First-principles data

L12 Pd3Sn [Pm-3m], Ca substituting for Pd, 1 in 24 | DFT (PBEsol) (remark: doubtful) | substitution energy: 0.0 eV
CoPt$_{3}$Cu$_{3}$ [R3m] | DFT (PBEsol) | net magnetic moment μ: 0.2 Bohr magnetons per atom
(11$\bar{2}$0) hafnium lead carbide MAX phase surface, 8.3-Å-thick slab | r²SCAN+rVV10+SOC | work function φ: 3.8 eV
Cd$_{4}$AlZn$_{7}$S$_{12}$ [Cm], two dopants in close proximity | hybrid DFT (HSE06) | calculated widest gap in the density of states around E$_{F}$: 2.301 eV | calculated electronic gap between occupied and empty levels: 0.000 eV
MoBr$_{2}$Cl$_{2}$ [C2/m] | r²SCAN+rVV10 | incompressibility: 23 GPa
LiH$_{3}$NI [P2$_{1}$], neutral missing H atom (site 2 of 3), simulation box of 48 atoms | HSE06+D3(BJ) (remark: doubtful) | calculated widest gap in the density of states around E$_{F}$: 2.746 eV
CaO4Cl2, neutral Ca vacancy in a sheet, 28-atom cell | optB88-vdW | work function φ: 5.0 eV
YAgAl [P$\bar{6}$m2] | DFT (r2SCAN) | density of electronic states g(E) within roughly 0.2 eV on either side of the Fermi level: 0.432 states/eV per atom
Ta$_{9}$MoNb$_{2}$C$_{6}$ [P3m1], pair in the middle configuration | hybrid DFT (HSE06) | density of electronic states g(E) within roughly 0.4 eV on either side of the Fermi level: 0.244 states/eV per atom
Al (aluminium) [P4$_{1}$32], (001) face, 10.4-Å-thick slab | EAM (force field) | specific surface energy: 0.9 J/m2; vs experimental value: Al (Fm-3m): mean surface energy 0.98 J/m² (solid-vapor surface)
GdTlSe$_{2}$ [R$\bar{3}$m] | hybrid DFT (HSE06) | calculated widest gap in the density of states around E$_{F}$: 1.629 eV | calculated electronic gap between occupied and empty levels: 1.629 eV | largest local magnetic moment (spin contribution): 7.039 μB
(111) MnIr$_{3}$ surface [Pm$\bar{3}$m], 6.5-Å-thick slab | hybrid DFT (HSE06) | net magnetic moment μ: 0.9 Bohr magnetons per atom
La$_{6}$PSb$_{5}$ [C2/m] | DFT (PBEsol) (remark: without LO-TO splitting) | maximum zone-center phonon frequency (no LO-TO splitting): 192 cm⁻¹
(100) UAsTe surface [P4/nmm], 10.2-Å-thick slab | DFT-LDA | specific surface energy: 1.2 J/m2
Li-aegirine (LiFeSi$_{2}$O$_{6}$) [C2/c], (001) face, 9.9-Å-thick slab | rigid-ion Morse (force field) (remark: not the ground state) | specific surface energy: 2.3 J/m2
NbPd$_{2}$Al$_{3}$ [P4/mmm], Mn-on-Nb substitution, site fraction 1/4 | DFT (r2SCAN) | substitution energy: 0.4 eV